Cs2CoO3 [Cmce] was studied in r2SCAN+U, where its electron effective mass for density of states calculations equals 18 mₑ, its 300 K effective density of conduction-band states N$_C$ equals 1.9e+21 per cm³, its splitting between the lowest CB and the next like-spin CB equals 0.00 eV, its hole effective mass equals 32 mₑ, its hole density-of-states effective mass equals 24 mₑ and its 300 K effective density of valence-band states N$_V$ equals 2.9e+21 per cm³. Within r²SCAN, La$_5$RuPb$_3$ [P6$_3$/mcm, no. 193] is found to have a N(E$_F$) of 0.79 per eV per atom.